Computed values

When WHO2Cl/W(110) is calculated with rev-vdW-DF2 (remark: some starts fell apart, so it may be short-lived), the shortest bond from adsorbate W to surface W is 2.61 Å, the shortest bond from adsorbate Cl to surface W is 2.53 Å, the shortest bond from adsorbate H to surface W is 1.91 Å, the shortest bond from adsorbate O to surface W is 1.95 Å, the W-Cl bond length within the adsorbate is 2.49 Å and the W-H bond length within the adsorbate is 1.94 Å.